Computed values

N8 Ti3 Zr5 in Cmm2, Zr-site Hf (site 1 of 4), site fraction 1/10 by optPBE-vdW (remark: doubtful: it includes the strain energy of another functional's geometry) -> substitution energy -0.14 eV
Cs1 S2 Yb1 in P63/mmc, S-site Se, site fraction 1/16 by HSE06 -> substitution energy 0.14 eV